{"formula": "CH3C(O)2CHC(CH)O adsorbed on Ru(10-11)", "xc": "rev-vdW-DF2", "shortest bond from adsorbate C to surface Ru [Å]": 2.05, "shortest bond from adsorbate O to surface Ru [Å]": 2.04, "longest C-C bond length within the adsorbate [Å]": 1.53, "longest C-O bond length within the adsorbate [Å]": 1.45}